We ran DFT (PBE) on B2 LiMg in Pm-3m and found that its magnetic moment per atom is 0.00 μB per atom.
When Pd2Pt3Ga in No. 193 is calculated with r2SCAN meta-GGA, the magnetic moment per atom is 0.00 μB per atom.
We ran r2SCAN meta-GGA on HoAuPb in No. 216 (remark: 4f moments left out) and found that its magnetic moment per atom is 0.00 μB per atom.
When BaTa2O3(AsO4)2 in No. 167 is calculated with r2SCAN meta-GGA, the magnetic moment per atom is 0.00 μB per atom.
When SrNiGa2 in No. 63 is calculated with r2SCAN meta-GGA, the magnetic moment per atom is 0.00 μB per atom.
When lithium orthotantalate in No. 12 is calculated with r²SCAN+rVV10, the magnetic moment per atom is 0.00 μB per atom.
We ran r2SCAN meta-GGA on Ti3Hg4C2 in No. 166 and found that its magnetic moment per atom is 0.00 μB per atom.
When perovskite NaSbO3 in Pnma is calculated with r2SCAN meta-GGA, the magnetic moment per atom is 0.00 μB per atom.
We ran r²SCAN+rVV10 on monoclinic potassium hexachlorotellurate and found that its magnetic moment per atom is 0.00 μB per atom.
We ran HSE06 hybrid DFT on lithium scandium bromide in No. 5 and found that its magnetic moment per atom is 0.00 μB per atom.
We ran r²SCAN+rVV10 on SrY4Pt4Au in Cmcm and found that its magnetic moment per atom is 0.00 μB per atom.
When HoPaAl4 in No. 191 is calculated with r2SCAN meta-GGA (remark: 4f moments left out), the magnetic moment per atom is 0.00 μB per atom.
We ran r2SCAN meta-GGA on AcCu in No. 62 and found that its magnetic moment per atom is 0.00 μB per atom.
When ThAgAu2 in Fm-3m is calculated with r2SCAN meta-GGA, the magnetic moment per atom is 0.00 μB per atom.
We ran r2SCAN meta-GGA on Tm2Mo2C3 in C2/m (remark: 4f moments left out) and found that its magnetic moment per atom is 0.00 μB per atom.
When TlHfSe2 in No. 166 is calculated with r²SCAN+rVV10, the magnetic moment per atom is 0.00 μB per atom.
We ran r²SCAN+rVV10 on Ce2MoN3 in Immm and found that its magnetic moment per atom is 0.00 μB per atom.
When NaAlGe2O6 in No. 4 is calculated with r2SCAN meta-GGA, the magnetic moment per atom is 0.00 μB per atom.
When La2Cu2In in No. 127 is calculated with r2SCAN meta-GGA, the magnetic moment per atom is 0.00 μB per atom.
When LaNdPt2InSnGe2 in No. 71 is calculated with r2SCAN meta-GGA (remark: 4f moments left out), the magnetic moment per atom is 0.00 μB per atom.
We ran r2SCAN meta-GGA on YZnAsO in No. 129 and found that its magnetic moment per atom is 0.00 μB per atom.
We ran r2SCAN meta-GGA on Li2PdPb in No. 216 and found that its magnetic moment per atom is 0.00 μB per atom.
When Cu2HgS2 in No. 12 is calculated with r2SCAN meta-GGA, the magnetic moment per atom is 0.00 μB per atom.
When ErZrRu2 in No. 225 is calculated with r2SCAN meta-GGA (remark: 4f moments left out), the magnetic moment per atom is 0.00 μB per atom.